Calculated properties

Within r2SCAN + Boltzmann transport with a constant relaxation time, Sr3Ge2N2 (P21/m) (r2SCAN structure, axes b < a < c) (remark: this method missed its lab check on Hall coefficients for a constant mean free path; so anisotropic that a polycrystal's value can lie far from the mean; numerically unsure, as it hardly conducts in one direction) is found to have an ordinary weak-field Hall coefficient at 295 K (negative if electron-like) (averaged over directions) of 3.24 ×10⁻¹⁰ m³/C.